First-principles data

- Ti₅MnIr₆ (Immm): r2SCAN meta-GGA nearest neighbours (Ti–Ir) 2.60 Å, nearest neighbours (Mn–Ir) 2.76 Å
- CsGeSbBr₆ (P312): r²SCAN+rVV10 nearest neighbours (Ge–Br) 2.80 Å, nearest neighbours (Sb–Br) 2.81 Å, nearest neighbours (Cs–Br) 3.56 Å
- Ba2Ni(OH)6 (P21/c): r²SCAN+U nearest neighbours (O–H) 0.97 Å, nearest neighbours (Ni–O) 2.05 Å, nearest neighbours (Ba–O) 2.68 Å
- Ca2Cu(AsO4)2·2H2O (P21/c): r2SCAN meta-GGA nearest neighbours (H–O) 0.98 Å, nearest neighbours (As–O) 1.67 Å, nearest neighbours (Cu–O) 1.93 Å, nearest neighbours (Ca–O) 2.38 Å